Simulation summary

formula  space group  theory  remark  formation energy [eV/atom]  measured
aurostibite (AuSb2)  -  revTPSS  -  -0.06  formation enthalpy = -19.5 kJ/mol (298 K)
TaNb5As6  P-6m2  PET-OMAD-S (machine-learned potential)  -  -0.72  -
CuSe  Fm-3m  PET-MAD-S 1.6 (machine-learned potential)  doubtful: it includes the strain energy of another functional's geometry  -0.09  CuSe (α, P63/mmc): formation enthalpy = -39.5 kJ/mol (298.15 K, direct synthesis calorimetry)
Li2Ba2Mg2O5  P-3m1  DFT (PBE)  -  -2.13  -